DFT results

Formula; System; Functional; Remark; EB(W 4f7/2) (EF = 0, calibrated to one experimental line) [eV]; W 4f7/2 chemical shift referenced to the substrate's own W 4f7/2 line [eV]
bare W(110); "surface W atom (bonded to 10 W, and to P of the adsorbate; level with the adsorbate-free surface's top heavy atom; one of 3 alike) beside reacted PCl3 (split into P (on W) and 3 × Cl (on W)), coverage 0.88 per nm²"; RPBE ΔSCF on r2SCAN+rVV10 geometries; "its lab check passed, but had no case like this; other products may be lower"; 31.22; -0.17